Simulation summary

We ran Stillinger-Weber (force field) on tetragonal Cd<sub>4</sub>ZnTe<sub>5</sub> in I-4m2 and found that its lowest optical phonon at the zone centre (negative if imaginary) is 37.97 cm⁻¹.

We ran LDA on orthorhombic ScNiC<sub>2</sub> in Amm2 and found that its lowest optical phonon at the zone centre (negative if imaginary) is 227.3 cm⁻¹.